DFT results

With r2SCAN+rVV10, we obtain for the yttrium disilicide (001) (I4_1/amd)/scandium(III) selenide (001) (Fddd) interface a smallest cross-interface atomic separation of 2.56 Å and an interface dipole potential step ΔV of 0.0167 eV.